crystal, space group, method, energy of formation [eV/atom]
Cu6ZnGe, No. 187, PBEsol, -0.1
Ca5MgTe6, No. 157, r2SCAN, -1.6